Calculated properties

Q: What does transition-state theory on r2SCAN+rVV10 give for the reaction Mo(NtBu)2(NMe2)2 → Mo(NtBu)2(NMe2)* + NMe2* (Mo(NtBu)2(NMe2)2 = bis(tert-butylimido)bis(dimethylamido)molybdenum) on amorphous WO3, OH coverage 4.1 nm⁻² (native WOx model) (1.46 nm² cell, gas at 10 Pa) (remark: this method missed its lab check on sticking probabilities; a lower path may exist; one patch of a glass that a learned potential made; with estimated vibrations)?
A: The log10 of the prefactor of the reaction from the adsorbed state in s⁻¹ (250 °C) is 13.1 and the log10 of the rate constant of the reaction from the adsorbed state in s⁻¹ (250 °C) is 8.3.

Q: What does transition-state theory on r2SCAN+rVV10 give for the reaction O-H* + RuCp2 → O-Ru(C5H5)* + CpH (RuCp2 = bis(cyclopentadienyl)ruthenium) on Cu2O(100) with bridging OH at an areal density of 5.6/nm², standing in for copper's native oxide (1.43 nm² cell, gas at 10 Pa) (remark: this method missed its lab check on sticking probabilities; with estimated vibrations)?
A: The log10 of the prefactor of the reaction from the adsorbed state in s⁻¹ (250 °C) is 12.8 and the log10 of the rate constant of the reaction from the adsorbed state in s⁻¹ (250 °C) is -6.5.

Task: estimate the transition-state theory on r2SCAN+rVV10 result for the reaction O-H* + MoOF4 → O-MoF4(OH)* on wurtzite CoO(0001) with 5.7 bridging OH per nm² (a model of cobalt's native oxide) (1.40 nm² cell, gas at 10 Pa) (remark: this method missed its lab check on sticking probabilities; a higher saddle may lie on the way; includes a rearrangement of the surface; other bonds change too; with estimated vibrations).
Answer: log10 of the prefactor of the reaction from the adsorbed state in s⁻¹ (250 °C) 13.2 and log10 of the rate constant of the reaction from the adsorbed state in s⁻¹ (250 °C) 6.1

Task: estimate the transition-state theory on r2SCAN+rVV10 result for the reaction [S]* + Hf(MeCp)2Me(OMe) → Me* + [S]Hf(MeCp)2(OMe)* (Hf(MeCp)2Me(OMe) = methoxo(methyl)bis(methylcyclopentadienyl)hafnium) at a full inhibitor layer of butanethiol (bound by BuSH → C4H9* + S* + ½ H2; 2.7 per nm²) on clean W(110) surface (1.48 nm² cell, gas at 10 Pa) (remark: not checked against measurements; from a constrained structure, not a true saddle; with estimated vibrations).
Answer: log10 of the prefactor of the reaction from the adsorbed state in s⁻¹ (250 °C) 10.7 and log10 of the rate constant of the reaction from the adsorbed state in s⁻¹ (250 °C) -3.2

Task: estimate the transition-state theory on r2SCAN+rVV10 result for the reaction O-H* + Mo(cht)(CO)3 → O-Mo(CO)3(cht·H)* (Mo(cht)(CO)3 = tricarbonyl(cycloheptatriene)molybdenum) at a full inhibitor layer of trimethoxy(propyl)silane (bound by Si(nPr)(OMe)3 + H* → SiC5H13O2* + CH4O; 2.8 per nm²), less one molecule per cell, on amorphous SiO2 with 4.1 OH/nm² (1.45 nm² cell, gas at 10 Pa) (remark: not checked against measurements; an unconfirmed saddle; one patch of a glass that a learned potential made; the slab has a lower form; with estimated vibrations).
Answer: log10 of the prefactor of the reaction from the adsorbed state in s⁻¹ (250 °C) 12.6 and log10 of the rate constant of the reaction from the adsorbed state in s⁻¹ (250 °C) -0.8

Q: What does transition-state theory on r2SCAN+rVV10 give for the reaction [C2H3O2]* + HfCp(NMe2)3 → NMe2* + [C2H3O2]Hf(C5H5)(NMe2)2 (HfCp(NMe2)3 = (cyclopentadienyl)tris(dimethylamido)hafnium) at a full inhibitor layer of acetic acid (bound by AcOH + NH2* → C2H3O2* + NH3; 4.3 per nm²), less one molecule per cell, on amorphous Si3N4 with 4.3×10¹⁴ cm⁻² NH2 and 4.3×10¹⁴ cm⁻² NH (1.16 nm² cell, gas at 10 Pa) (remark: not checked against measurements; from a constrained structure, not a true saddle; its edge-sharing tetrahedra may be unusually reactive; one patch of a glass that a learned potential made; the slab has a lower form; with estimated vibrations)?
A: The log10 of the prefactor of the reaction from the adsorbed state in s⁻¹ (250 °C) is 10.3 and the log10 of the rate constant of the reaction from the adsorbed state in s⁻¹ (250 °C) is -5.9.

Task: estimate the transition-state theory on r2SCAN+rVV10 result for the reaction AsH3 → AsH2* + H* on amorphous HfO2 with 6.7 OH/nm² (1.19 nm² cell, gas at 10 Pa) (remark: this method missed its lab check on sticking probabilities; one patch of a glass that a learned potential made; with estimated vibrations).
Answer: log10 of the prefactor of the reaction from the adsorbed state in s⁻¹ (250 °C) 11.7 and log10 of the rate constant of the reaction from the adsorbed state in s⁻¹ (250 °C) -6.8

Task: estimate the transition-state theory on r2SCAN+rVV10 result for the reaction Ru(tmm)(CO)3 → Ru(CO)3* + tmm* (Ru(tmm)(CO)3 = tricarbonyl(trimethylenemethane)ruthenium) on disordered RuO2 layer on Ru(0001), with 3.8 OH per nm² (a model of ruthenium's native oxide) (1.57 nm² cell, gas at 10 Pa) (remark: this method missed its lab check on sticking probabilities; includes a change of the surface's moments; one patch of a glass that a learned potential made; the adsorbed molecule has a nearly broken bond; with estimated vibrations).
Answer: log10 of the prefactor of the reaction from the adsorbed state in s⁻¹ (250 °C) 14.5 and log10 of the rate constant of the reaction from the adsorbed state in s⁻¹ (250 °C) -4.3

Q: What does transition-state theory on r2SCAN+rVV10 give for the reaction Ta(NMe2)5 → Ta(NMe2)4* + NMe2* (Ta(NMe2)5 = pentakis(dimethylamido)tantalum) at a full inhibitor layer of acetylacetone (enol) (bound by Hacac → C5H7O2* + ½ H2; 2.5 per nm²) on clean Ru(0001) surface (1.57 nm² cell, gas at 10 Pa) (remark: not checked against measurements; from a constrained structure, not a true saddle; the inhibitors move aside, over an unknown barrier; with estimated vibrations)?
A: The log10 of the prefactor of the reaction from the adsorbed state in s⁻¹ (250 °C) is 9.0 and the log10 of the rate constant of the reaction from the adsorbed state in s⁻¹ (250 °C) is -16.9.

Q: What does transition-state theory on r2SCAN+rVV10 give for the reaction Mo(MeCp)(CO)2(NO) → Mo(MeCp)(CO)2* + NO* (Mo(MeCp)(CO)2(NO) = dicarbonyl(methylcyclopentadienyl)(nitrosyl)molybdenum) on bare C54 TiSi2(001) surface (1.57 nm² cell, gas at 10 Pa) (remark: this method missed its lab check on sticking probabilities; from a constrained structure, not a true saddle; the adsorbed molecule has a nearly broken bond; the slab has a lower form; with estimated vibrations)?
A: The log10 of the prefactor of the reaction from the adsorbed state in s⁻¹ (250 °C) is 12.9 and the log10 of the rate constant of the reaction from the adsorbed state in s⁻¹ (250 °C) is 10.1.

Q: What does transition-state theory on r2SCAN+rVV10 give for the reaction O-[C3H9Si]* + HfCl4 → O-HfCl3* + [C3H9Si]Cl at a full inhibitor layer of (dimethylamino)trimethylsilane (bound by SiMe3(NMe2) + H* → SiC3H9* + C2H7N; 2.7 per nm²), less one molecule per cell, on amorphous Al2O3 with 7.2 OH/nm² (1.11 nm² cell, gas at 10 Pa) (remark: not checked against measurements; one patch of a glass that a learned potential made; the slab has a lower form; with estimated vibrations)?
A: The log10 of the prefactor of the reaction from the adsorbed state in s⁻¹ (250 °C) is 13.1 and the log10 of the rate constant of the reaction from the adsorbed state in s⁻¹ (250 °C) is -4.4.

Task: estimate the transition-state theory on r2SCAN+rVV10 result for the reaction GaMe3 → C3H8Ga* + H* (by C-H scission; GaMe3 = trimethylgallium) at a full inhibitor layer of aniline (bound by aniline → C6H6N* + ½ H2; 2.6 per nm²) on clean Mo(110) surface (1.54 nm² cell, gas at 10 Pa) (remark: not checked against measurements; the inhibitors move aside, over an unknown barrier; with estimated vibrations).
Answer: log10 of the prefactor of the reaction from the adsorbed state in s⁻¹ (250 °C) 10.9 and log10 of the rate constant of the reaction from the adsorbed state in s⁻¹ (250 °C) -7.5

Q: What does transition-state theory on r2SCAN+rVV10 give for the reaction [C2H5O]* + Hf(NMe2)4 → NMe2* + [C2H5O]Hf(NMe2)3 (Hf(NMe2)4 = tetrakis(dimethylamido)hafnium) at a full inhibitor layer of ethanol (bound by EtOH → C2H5O* + ½ H2; 5.4 per nm²) on bare Co(0001) (1.47 nm² cell, gas at 10 Pa) (remark: not checked against measurements; an unconfirmed saddle; with estimated vibrations)?
A: The log10 of the prefactor of the reaction from the adsorbed state in s⁻¹ (250 °C) is 9.9 and the log10 of the rate constant of the reaction from the adsorbed state in s⁻¹ (250 °C) is -9.7.

Task: estimate the transition-state theory on r2SCAN+rVV10 result for the reaction SiH3Me → SiH2Me* + H* (SiH3Me = methylsilane) on germanium (100) surface, 2×1 dimer reconstruction, with one hydrogen atom on each dimer atom (1.28 nm² cell, gas at 10 Pa) (remark: this method missed its lab check on sticking probabilities; with estimated vibrations).
Answer: log10 of the prefactor of the reaction from the adsorbed state in s⁻¹ (250 °C) 12.7 and log10 of the rate constant of the reaction from the adsorbed state in s⁻¹ (250 °C) -5.2

Q: What does transition-state theory on r2SCAN+rVV10 give for the reaction [C5H4N]* + RuCp2 → C5H5* + [C5H4N]Ru(C5H5)* (RuCp2 = bis(cyclopentadienyl)ruthenium) at a full inhibitor layer of pyridine (bound by pyridine → C5H4N* + ½ H2; 4.5 per nm²) on clean (100)-oriented TiN surface (1.78 nm² cell, gas at 10 Pa) (remark: not checked against measurements; from a constrained structure, not a true saddle; with estimated vibrations)?
A: The log10 of the prefactor of the reaction from the adsorbed state in s⁻¹ (250 °C) is 12.8 and the log10 of the rate constant of the reaction from the adsorbed state in s⁻¹ (250 °C) is -46.1.

Task: estimate the transition-state theory on r2SCAN+rVV10 result for the reaction SiMe3(NHSiMe3) → SiMe3* + NHSiMe3* (SiMe3(NHSiMe3) = hexamethyldisilazane) on clean Cu(111) surface (0.88 nm² cell, gas at 10 Pa) (remark: this method missed its lab check on sticking probabilities; crowded by its periodic images; with estimated vibrations).
Answer: log10 of the prefactor of the reaction from the adsorbed state in s⁻¹ (250 °C) 10.0 and log10 of the rate constant of the reaction from the adsorbed state in s⁻¹ (250 °C) -4.7